Simulation summary

Compound & Symmetry & Case & Method & Remark & Result \\
\hline
Au3 Cu2 Zr3 & P$\bar{6}$2m & - & hybrid DFT (HSE06) & doubtful: it includes the strain energy of another functional's geometry & formation energy -0.36 eV/atom \\
Au1 Pd8 Sn2 & Immm & (001) facet, 6.0 Å thick film & hybrid DFT (HSE06) & - & density of states within about 0.2 eV of the Fermi level 0.408 states/eV per atom \\
C2 Nb1 Ta1 V1 & R3m & Si dopant on a C site (Si$_{\mathrm{C}}$) (next to 3 Ta and 3 V), 1 of 14 replaced & DFT (PBEsol) & - & substitution energy 2.82 eV \\
Fr2Ni3S4 & Fmmm & (110) surface, 10.1 Å film & DFT (PBEsol) & - & work function 3.60 eV \\
Ba1 Ni1 O2 & Cmcm & Si dopant on a Ni site (SiNi), 1 of 8 replaced & DFT (r2SCAN) & - & net spin moment of the cell 2 μB; largest spin moment on one atom 0.991 μB \\
In1 Pd1 Sr1 & Pnma & (001) facet, 8.5 Å thick film & PET-OMat-S (machine-learned potential) & - & surface energy 0.68 J/m2 \\
In1 Pd1 & Pm$\bar{3}$m & Rh dopant on an In site (RhIn), x_Rh = 25% & DFT (r2SCAN) & - & density of states within about 0.4 eV of the Fermi level 0.616 states/eV per atom \\
Sb3 Sc10 Te3 & P$\bar{6}$2m & I dopant on a Te site (ITe), 1 of 6 replaced & r2SCAN+SOC & - & density of states within about 0.4 eV of the Fermi level 0.762 states/eV per atom \\